Task: estimate the PBEsol result for Hf_Zr (18-fold site) in hexagonal Zr2Ru12Si7 (P-6, hexagonal) (substituted fraction x = 1/4).
Answer: electronic DOS in a window of about ±0.4 eV centered on the Fermi energy 0.799 states/eV per atom

Task: estimate the HSE06 result for Cd_Mg in orthorhombic CaMgSn (Pnma, orthorhombic) (x_Cd = 25%).
Answer: electronic DOS in a window of about ±0.4 eV centered on the Fermi energy 0.109 states/eV per atom

Task: estimate the optB88-vdW result for monoclinic MgAu8Ga2 (C2/m, monoclinic).
Answer: electronic DOS in a window of about ±0.4 eV centered on the Fermi energy 0.262 states/eV per atom

Q: What does PBEsol give for Ru substituting for Fe (site 1 of 4) in Mn3Fe4 (R3m) (6.25% Ru) (remark: not the ground state; doubtful: the cells may be in different spin or electronic states, so their differences needn't come from the stated change)?
A: The electronic DOS in a window of about ±0.4 eV centered on the Fermi energy is 1.294 states/eV per atom.

Q: What does PBEsol give for monoclinic MnPt4Pd3 (C2/m, monoclinic)?
A: The electronic DOS in a window of about ±0.4 eV centered on the Fermi energy is 1.182 states/eV per atom, the near-EF spin polarization is 18.21 % and the maximum atom-resolved spin moment is 3.683 μB.

Q: What does r²SCAN give for monoclinic Zr4AsSe3S2 (C2/m, monoclinic)?
A: The electronic DOS in a window of about ±0.4 eV centered on the Fermi energy is 0.380 states/eV per atom and the excess enthalpy over a mechanical mixture of C2/m Zr4AsSe5 and C2/m Zr4AsS5 is -3.989 meV/atom.

Task: estimate the r²SCAN result for Nb6SnS8 (P-3).
Answer: electronic DOS in a window of about ±0.4 eV centered on the Fermi energy 0.244 states/eV per atom

Q: What does HSE06 give for Mn_Fe in tetragonal FePdNi2N (P4/mmm, tetragonal) (substituted fraction x = 1/6)?
A: The electronic DOS in a window of about ±0.4 eV centered on the Fermi energy is 0.176 states/eV per atom, the near-EF spin polarization is -58.64 %, the net spin magnetization integrated over the cell is 30.56 μB and the maximum atom-resolved spin moment is 3.562 μB.